{"formula": "restructured bare (001) surface of monoclinic ZrO2 following exchange of 0.9 oxygen atoms per nm² for 2 Cl apiece", "case": "A = 1.07 nm² per surface cell", "xc": "r2SCAN+rVV10", "highest occupied level of the slab's upper half (relative to vacuum) [eV]": -8.27, "lowest unoccupied level of the slab's upper half (relative to vacuum) [eV]": -3.79}
{"formula": "Si(111), with one F on each top Si atom, after adsorbing 5.2 F per nm²", "case": "1.15 nm² cell", "xc": "HSE06//r2SCAN+rVV10", "remark": "a rebuilt layer, which a real surface needn't reach; r2SCAN+rVV10 missed its lab check on level shifts", "highest occupied level of the slab's upper half (relative to vacuum) [eV]": -7.22, "lowest unoccupied level of the slab's upper half (relative to vacuum) [eV]": -5.29}